First-principles data

chalcopyrite zinc silicon diarsenide | hybrid DFT (HSE06) | lattice thermal conductivity in HSE06 at 300 K in the best direction 21.24 W/(m K)
tetragonal BaCu2O2 (barium copper oxide) (space group I41/amd) | hybrid DFT (HSE06) | lattice thermal conductivity in HSE06 at 300 K in the best direction 2.85 W/(m K)
Ca2BiScO6 (space group P21/c) | hybrid DFT (HSE06) | lattice thermal conductivity in HSE06 at 300 K in the best direction 4.44 W/(m K)
AgCuZnSiTe4 (space group I-4), temperature: 300 | hybrid DFT (HSE06) | lattice thermal conductivity in HSE06 at 300 K in the best direction 2.99 W/(m K) | mean lattice thermal conductivity with one isotope of each element at 300 K by the Boltzmann equation in HSE06 3.01 W/(m K) | share of the heat-carrying phonons' scattering that is by four-phonon collisions at 300 K by the Boltzmann equation in HSE06 15.3 % | free path beyond which half of the heat is carried at 300 K by the Boltzmann equation in HSE06 101.3 nm | lattice thermal conductivity along a at 300 K by the Boltzmann equation in HSE06 2.99 W/(m K) | lattice thermal conductivity along b at 300 K by the Boltzmann equation in HSE06 2.99 W/(m K)
LuSc(BO3)2 (space group R-3) | hybrid DFT (HSE06) | lattice thermal conductivity in HSE06 at 300 K in the best direction 10.23 W/(m K)
monoclinic Al4SiO8 (space group C2/m) | hybrid DFT (HSE06) | lattice thermal conductivity in HSE06 at 300 K in the best direction 42.67 W/(m K)
tetragonal ordered Ga0.2Al0.8Sb (space group I-4), temperature: 300 | hybrid DFT (HSE06) | lattice thermal conductivity in HSE06 at 300 K in the best direction 41.55 W/(m K) | mean lattice thermal conductivity with one isotope of each element at 300 K by the Boltzmann equation in HSE06 41.86 W/(m K) | share of the heat-carrying phonons' scattering that is by four-phonon collisions at 300 K by the Boltzmann equation in HSE06 13.5 % | free path beyond which half of the heat is carried at 300 K by the Boltzmann equation in HSE06 924.7 nm | lattice thermal conductivity along a at 300 K by the Boltzmann equation in HSE06 41.55 W/(m K) | lattice thermal conductivity along b at 300 K by the Boltzmann equation in HSE06 41.55 W/(m K)
Y2O2(O2) (space group C2/m) | hybrid DFT (HSE06) | lattice thermal conductivity in HSE06 at 300 K in the best direction 17.86 W/(m K)
wurtsalt ZnZrN2 (space group P3m1) | hybrid DFT (HSE06) | lattice thermal conductivity in HSE06 at 300 K in the best direction 9.47 W/(m K)
orthorhombic Y2BeO4 (yttrium beryllium oxide) (space group Pnma) | hybrid DFT (HSE06) | lattice thermal conductivity in HSE06 at 300 K in the best direction 5.24 W/(m K)